Calculated properties

We ran r2SCAN+rVV10 on (1-ethyl-1,4-cyclohexadiene)(ethylbenzene)ruthenium adsorbed on amorphous Si3N4 with 4.3 F and 4.3 NH per nm² (1.16 nm² cell) (remark: crowded by its periodic images; one patch of a glass that a learned potential made; the slab has a lower form) and found that its Δμ per cell on adsorption (positive for positive end outward) is 0.06 e Å, its zero-point vibrational energy correction to E_ads is 0.03 eV and its adsorption entropy ΔS_ads at 250 °C and 1 bar, harmonic approximation is -200 J/(mol K).
When tetrakis(tert-butoxo)hafnium adsorbed on bare amorphous HfO2 (1.19 nm² cell) is calculated with r2SCAN+rVV10 (remark: crowded by its periodic images; one patch of a glass that a learned potential made), the Δμ per cell on adsorption (positive for positive end outward) is 0.70 e Å, the zero-point vibrational energy correction to E_ads is 0.12 eV and the adsorption entropy ΔS_ads at 250 °C and 1 bar, harmonic approximation is -307 J/(mol K).